DFT (PBEsol) run on Zn3GaFeO6 (R3m), on the lattice of Zn3InFeO6 finished: mean distance to the nearest neighbour = 1.973 Å, mean distance from the Ga site to its 6 nearest neighbours = 2.111 Å
DFT (r2SCAN) run on Ca₃CuN₂O (P4/mmm, #123), +3% uniaxial deformation along [001], cell otherwise fixed finished: mean distance to the nearest neighbour = 2.161 Å, shortest distance from Ca to its first shell of neighbours = 2.403 Å, longest distance from Ca to its first shell of neighbours = 2.577 Å
r²SCAN+D3(BJ) run on C₁₆H₁₁ClO (P1, #1), +2.25% uniaxial deformation along [010], cell otherwise fixed finished: mean distance to the nearest neighbour = 1.168 Å, shortest distance from O to its first shell of neighbours = 1.225 Å, longest distance from O to its first shell of neighbours = 1.225 Å
DFT (r2SCAN) run on InSc₂Al₄N₇ (R3m, #160), +2% biaxial strain parallel to (0001), zero out-of-plane strain finished: mean distance to the nearest neighbour = 1.960 Å, shortest distance from Sc to its first shell of neighbours = 2.069 Å, longest distance from Sc to its first shell of neighbours = 2.151 Å
DFT (r2SCAN) run on Mg₃IrO₆ (R3̄, #148), +2% biaxial strain parallel to (0001), zero out-of-plane strain finished: mean distance to the nearest neighbour = 1.972 Å, shortest distance from Mg to its first shell of neighbours = 2.030 Å, longest distance from Mg to its first shell of neighbours = 2.219 Å
DFT (r2SCAN) run on Hg₄STe₃ (P4̄3m, #215), +1.5% biaxial strain parallel to (001), zero out-of-plane strain finished: mean distance to the nearest neighbour = 2.734 Å, shortest distance from S to its first shell of neighbours = 2.658 Å, longest distance from S to its first shell of neighbours = 2.658 Å
DFT (PBEsol) run on ZrNbSi₂Sb₂ (P4mm, #99), using the ZrNbSi₂As₂ cell parameters finished: mean distance to the nearest neighbour = 2.629 Å, mean distance from the Sb site to its 9 nearest neighbours = 2.915 Å
DFT (PBEsol) run on KNiGaF₆ (P312, #149), 120° spin-spiral state finished: mean distance to the nearest neighbour = 2.005 Å
r²SCAN+rVV10 run on TaPt₂S₂Se₄ (P3m1, #156), using the TaSn₂S₂Se₄ cell parameters finished: mean distance to the nearest neighbour = 2.510 Å, mean distance from the Pt site to its 6 nearest neighbours = 2.488 Å
DFT (r2SCAN) run on Ti4MoCu3 (P4/mmm), -2.4% uniaxial strain along [100], other dimensions held finished: mean distance to the nearest neighbour = 2.653 Å, shortest distance from Cu to its first shell of neighbours = 2.643 Å, longest distance from Cu to its first shell of neighbours = 3.133 Å
DFT (r2SCAN) run on NbNi2 (Immm), +3.6% shear strain between [001] and [100] finished: mean distance to the nearest neighbour = 2.547 Å, shortest distance from Ni to its first shell of neighbours = 2.527 Å, longest distance from Ni to its first shell of neighbours = 2.755 Å
DFT (r2SCAN) run on TiCo₄Al₃ (P4/mmm, #123), +2.4% biaxial strain parallel to (110), zero out-of-plane strain finished: mean distance to the nearest neighbour = 2.495 Å, shortest distance from Co to its first shell of neighbours = 2.492 Å, longest distance from Co to its first shell of neighbours = 2.535 Å
hybrid DFT (HSE06) run on Ba2BiNbO6 (I4/m), on the lattice of Ba2TlNbO6 finished: mean distance to the nearest neighbour = 2.140 Å, mean distance from the Bi site to its 6 nearest neighbours = 2.288 Å
DFT (PBEsol) run on BaYAlO₄ (I4mm, #107), using the BaLaAlO₄ cell parameters finished: mean distance to the nearest neighbour = 2.042 Å, mean distance from the Y site to its 9 nearest neighbours = 2.554 Å
DFT (PBEsol) run on Cu₂CoGaSe₄ (Fmm2, #42), 120° spin-spiral state finished: mean distance to the nearest neighbour = 2.340 Å
hybrid DFT (HSE06) run on Cs2LiYI6 (Fm-3m), +2% uniaxial strain along [110], other dimensions held finished: mean distance to the nearest neighbour = 3.260 Å, shortest distance from Y to its first shell of neighbours = 3.017 Å, longest distance from Y to its first shell of neighbours = 3.021 Å